Calculated properties

Ca4Mg3 in R-3 was studied in r2SCAN meta-GGA, where its main component V_zz of the EFG tensor at Mg equals -0.44 ×10²¹ V/m², its Mg quadrupolar asymmetry parameter η_Q equals 0.59, its Mg quadrupolar coupling magnitude equals 2.11 MHz and its position of the highest-frequency peak in the magnesium NQR spectrum equals 0.597 MHz.

Within r2SCAN meta-GGA, V₄W₃Ru₂ in P3̄m1, no. 164 is found to have an Im ε_inter at ħω = 0.5 eV of 133, an Im ε_inter at ħω = 0.75 eV of 65, an Im ε_inter at ħω = 1 eV of 46, an Im ε_inter at ħω = 1.25 eV of 40, an Im ε_inter at ħω = 1.5 eV of 36 and an Im ε_inter at ħω = 2 eV of 35.

Y₂ScRh₃ in Cmmm, no. 65 was studied in r2SCAN meta-GGA, where its CIELAB lightness L* equals 72, its CIELAB a* (+ red, − green) equals 3, its CIELAB yellow-blue coordinate b* equals 18 and its chroma (C*_ab) equals 18.

MoCo2Zn in Fm-3m was studied in r2SCAN meta-GGA, where its reflectance at a wavelength of 450 nm equals 67 %, its reflectance at a wavelength of 550 nm equals 69 %, its reflectance at a wavelength of 633 nm equals 68 % and its reflectance at a wavelength of 650 nm equals 67 %.

Within r2SCAN meta-GGA, TaWMo₄ in Cmmm, no. 65 is found to have a modulus of rigidity (G) of 123 GPa, a Young modulus of 321 GPa, a Poisson's ratio of 0.30, a crystallographic density D_x of 12.9 g/cm^3, a bulk modulus of 271 GPa and an A^U of 0.20.

Within r2SCAN meta-GGA, AgAu₄Sn in C2/m, no. 12 is found to have a modulus of rigidity (G) of 18.5 GPa, a Young modulus of 52.9 GPa, a Poisson's ratio of 0.43, a crystallographic density D_x of 15.3 g/cm^3, a bulk modulus of 120 GPa and an A^U of 1.1.

Within r2SCAN+rVV10 shifted to the HSE06 gap, Be(NH₃)₂F₂ in P2₁/c, no. 14 is found to have a direct optical absorption onset E_onset at 1 μm⁻¹ of 8.21 eV, a theoretical onset energy in excess of the band gap E_g of 0.06 eV, a direct optical absorption onset E_onset at 10 μm⁻¹ of 9.26 eV, a direct absorption coefficient at 589 nm of 0.00 per μm and an ideal PCE at 0.5 μm absorber thickness (direct transitions only) of 0.0 %.

Within r2SCAN meta-GGA, Hf₃CuSi₃ in C2/m, no. 12 is found to have a reflectance at a wavelength of 450 nm of 45 %, a reflectance at a wavelength of 550 nm of 49 %, a reflectance at a wavelength of 633 nm of 53 % and a reflectance at a wavelength of 650 nm of 53 %.

La2Rh3AlSi4 in P-4m2 was studied in r2SCAN meta-GGA, where its Al quadrupolar coupling magnitude equals 4.74 MHz and its position of the highest-frequency peak in the aluminum NQR spectrum equals 1.42 MHz.

Y₂Ni₃IrSi₄ in P4̄m2, no. 115 was studied in r2SCAN meta-GGA, where its electronic DOS at the Fermi energy equals 0.43 per eV per atom.

Within r2SCAN meta-GGA, YScMgRu in P4mm is found to have an average Bader volume of Y of 18.1 Å3, an average Bader volume of Sc of 13.1 Å3, an average Bader volume of Mg of 25.8 Å3 and an average Bader volume of Ru of 31.7 Å3.

Within r2SCAN meta-GGA, Hf₆GeBi₂ in P6̄2m, no. 189 is found to have a Bi quadrupolar coupling magnitude of 40.1 MHz and a position of the highest-frequency peak in the bismuth NQR spectrum of 6.68 MHz.

Pd5Cd in Cmmm was studied in r2SCAN meta-GGA, where its main component V_zz of the EFG tensor at Cd equals 0.57 ×10²¹ V/m² and its Cd quadrupolar asymmetry parameter η_Q equals 0.19.

Within r2SCAN meta-GGA, Ni12GeB5 in Immm is found to have a ħω_p of 2.76 eV, a Fermi velocity v_F (rms) of 2.28 ×10⁵ m/s, a product of resistivity and mean free path of 16.0 ×10⁻¹⁶ Ω m², a minimum plasma energy ħω_p of 2.53 eV, a Drude plasma energy (maximum over directions) of 3.12 eV and a resistivity–mean free path product along the best axis of 12.7 ×10⁻¹⁶ Ω m².

Within r2SCAN meta-GGA, CePuN₂ in R3̄m, no. 166 is found to have a modulus of the Ce atomic spin moment with SO coupling of 0.06 Bohr magnetons, a modulus of the Pu atomic spin moment with SO coupling of 4.10 Bohr magnetons and a modulus of the N atomic spin moment with SO coupling of 0.13 Bohr magnetons.

Within r2SCAN+rVV10, CuSO3 in C2/m is found to have a largest sphere-integrated spin magnetic moment of 0.61 Bohr magnetons and a total energy of the lowest non-AM ordering minus that of the lowest AM ordering of -15 meV per magnetic atom.